Calculations on V2Ni5Ru in Pbam with r2SCAN yield a CIE 1976 lightness of 86, a CIE a* of 1, a CIELAB b* of 0.00 and a C* of 1. With r2SCAN, we obtain for ThCoGeN in P4/nmm a magnitude of the Co spin magnetic moment with spin-orbit coupling of 1.31 μ_B. Calculations on PtSbTe in Pmn21 with r2SCAN+rVV10 yield an unscreened free-electron (Drude) plasma energy of 4.46 eV, a minimum unscreened ħω_p over polarizations of 4.24 eV, a lowest volume plasmon energy Ep of 17.05 eV, a solar absorptance of an opaque sample of 48 %, a luminous transmittance T_lum for a 10 nm thin film of 23 % and a hyperbolic bandwidth of 0.00 eV. Calculations on CsTl(SO4)2 in P-3 with r2SCAN + spin-orbit coupling yield a spin splitting ΔEVB of 0.00 meV, a coefficient α of the SOC-induced valence-band spin splitting of 0.00 eV Å, an energy separation of the spin-split conduction bands of 0.00 meV and a conduction-band spin-splitting coefficient α of 0.00 eV Å. With r2SCAN, we obtain for Zr4Cu3Ga in Pmm2 an elastic tensor component C11 of 148 GPa, an elastic tensor component C12 of 98.3 GPa, an elastic tensor component C13 of 95.9 GPa, an elastic tensor component C22 of 194 GPa, an elastic tensor component C23 of 95.1 GPa and an elastic tensor component C33 of 201 GPa. Calculations on HfFe4Ga in F-43m with r2SCAN yield a reflectance at 450 nm of 50 %, a reflectance at 550 nm of 55 %, a reflectance at 633 nm of 55 % and a reflectance at 650 nm of 55 %. Calculations on Lu2Mo2C3 in C2/m with r2SCAN yield a DOS at EF of 0.29 per eV per atom. With r2SCAN, we obtain for SmRu4Sn6 in I-42m an average Bader volume of Sm of 19.9 Å3, an average Bader volume of Ru of 19.7 Å3 and an average Bader volume of Sn of 22.3 Å3. With r2SCAN, we obtain for CsPu(SO4)2 in P-1 a magnetic moment at the Pu site of 4.46 μ_B. Calculations on SnI2O6F2 in P21 with r2SCAN + spin-orbit coupling yield a spin splitting ΔEVB of 0.00 meV, an energy separation of the spin-split conduction bands of 7 meV and a conduction-band spin-splitting coefficient α of 0.16 eV Å. Calculations on Cs4AuSF in I4mm with r2SCAN+rVV10 yield an average Bader volume of Cs of 37.9 Å3, an average Bader volume of Au of 50.3 Å3, an average Bader volume of S of 46.0 Å3 and an average Bader volume of F of 15.9 Å3. Calculations on Rb2Cu2GeCl6 in C2/m with r2SCAN+rVV10 yield a hull distance of 88 meV atom⁻¹, a cohesion energy of 3.30 eV atom⁻¹ and a ρ_calc of 3.35 g/cc.